## RbK2Cu3P2 (R-3m), +1.5% uniaxial strain along [11-20]
HSE results
remark: doubtful
orientationally averaged effective hole mass (harmonic average): 0.879 m_0

## C7H6N4O (P-1)
DFT-LDA results
orientationally averaged effective hole mass (harmonic average): 4.463 m_0